DFT results

Crystal  Symmetry  System  Functional  Result
RbPtO$_{6}$I  P312, No. 149  -  GW (G0W0 from PBEsol)  calculated E$_{g}$ (direct) 4.011 eV
Al$_{2}$BP$_{3}$  P3m1, No. 156  at 3 GPa  PET-OMat-S (machine-learned potential)  average κ$_{L}$ at 300 K 34.23 W/m·K; lattice contribution to the thermal conductivity normal to the c axis at 300 K 35.17 W/m·K; c-axis lattice thermal conductivity at 300 K 32.34 W/m·K; isotropic average of the lattice thermal conductivity tensor at 300 K in the absence of isotopic disorder 34.37 W/m·K
MoCo$_{5}$  P$\bar{6}$2m, No. 189  -  optB88-vdW  density of electronic states g(E) within roughly 0.2 eV on either side of the Fermi level 1.109 states/eV per atom; degree of spin polarisation around E$_{F}$ -19.12 %; largest single-site spin moment (m$_{max}$) 0.885 μ_B
Ca3AuSn2  P4/mmm  -  HSE06  E$_{f}$ -0.66 eV/atom